Calculated properties

TPSS predicts that the (1 0 0) Sc1 Si2 V1 surface (Pmn2$_1$) (film thickness 7.2 Å) has a work function Φ of 3.83 eV.
SevenNet-0 (machine-learned potential) predicts that Al1 As1 B1 Sb1 (R3m) (remark: doubtful: it relaxed to a cell whose proportions differ from the given one's by over 8%) has a bulk modulus B$_0$ of 70 GPa.